DFT results

At the DFT (PBEsol) level, the (010) face of CeIrSb (cerium iridium antimonide) (Pnma) (d_slab = 6.8 Å) shows a CBM depth below vacuum of 3.61 eV.